{"formula": "Al(C2H5)2(dmap) adsorbed on Al/Cu-terminated θ-CuAl2(101)", "case": "dmap: 1-dimethylamino-2-propoxide", "xc": "optB88-vdW//rev-vdW-DF2", "remark": "the same calculation in rev-vdW-DF2 missed its lab check on binding energies", "harmonic free energy of adsorption at 10 Pa (200 °C) [eV]": -0.29, "harmonic free energy of adsorption at 10 Pa (300 °C) [eV]": 0.00, "harmonic free energy of adsorption at 10 Pa (400 °C) [eV]": 0.29}
{"formula": "Al(dmap)I2 adsorbed on Al-terminated Ni2Al3(10-11)", "case": "dmap: 1-dimethylamino-2-propoxide", "xc": "r2SCAN+rVV10//rev-vdW-DF2", "remark": "the same calculation in rev-vdW-DF2 missed its lab check on binding energies; some starts fell apart, so it may be short-lived", "harmonic free energy of adsorption at 10 Pa (200 °C) [eV]": -0.65, "harmonic free energy of adsorption at 10 Pa (300 °C) [eV]": -0.36, "harmonic free energy of adsorption at 10 Pa (400 °C) [eV]": -0.07}
{"formula": "adsorbed CH₃CH(CH₃)NC(CH₃)NC(CH₃)CH₃ on Al-terminated NiAl(100)", "xc": "optB88-vdW//rev-vdW-DF2", "remark": "the same calculation in rev-vdW-DF2 missed its lab check on binding energies", "harmonic free energy of adsorption at 10 Pa (200 °C) [eV]": -2.10, "harmonic free energy of adsorption at 10 Pa (300 °C) [eV]": -1.77, "harmonic free energy of adsorption at 10 Pa (400 °C) [eV]": -1.45}